DFT results

formula; space group; theory; energy of formation [eV/atom]
NaSeS₂; C2/c; r2SCAN+rVV10; -0.51